At the HSE06 level, a pair made of Ga incorporated on the Sn sublattice and In incorporated on the Sn sublattice (Ga(Sn)–In(Sn)) in rutile O2Sn [P42/mnm] (charge -1, spin 1/2, about Cs symmetry, nucleus: Sn with 6 O at 2.04 to 2.07 Å, 4.78 Å from the atom with the most spin) (remark: the isotropic part lacks core polarization) shows a smallest-magnitude principal value of the ¹¹⁹Sn hyperfine tensor of 13.3 MHz, an intermediate-magnitude principal value of the ¹¹⁹Sn hyperfine tensor of 13.3 MHz and a largest-magnitude principal value of the ¹¹⁹Sn hyperfine tensor of 14.5 MHz.